{"formula": "PbBr2", "case": "two-dimensional structure", "xc": "PBEsol", "electron affinity (EA) [eV]": 4.1}
{"formula": "Bi2Sb4TeSe8", "case": "sheet", "xc": "PBE", "electron affinity (EA) [eV]": 5.0}
{"formula": "Cd2SeTe(11-20)", "sg": "#156", "case": "6.8 Å film", "xc": "PBE0@PBE", "electron affinity (EA) [eV]": 3.4}
{"formula": "HfPdSi(010)", "sg": "#62", "case": "9.7 Å film", "xc": "MACE-MPA-0 (machine-learned potential)", "surface formation energy [J m-2]": 2.1}
{"formula": "Y3InP4", "sg": "#221", "xc": "SCAN", "remark": "doubtful: it includes the strain energy of another functional's geometry", "heat of formation [eV/atom]": -1.3}
{"formula": "baddeleyite-type TaNO(010)", "case": "5.0 Å film", "xc": "BLYP", "ionization energy [eV]": 2.9}
{"formula": "Cd2AsI", "sg": "#156", "xc": "HSE06", "calculated lowest direct bandgap [eV]": 0.533}
{"formula": "MgZn3O4", "sg": "#156", "xc": "PBEsol", "cell length a [Å]": 3.247, "lattice parameter c [Å]": 10.35}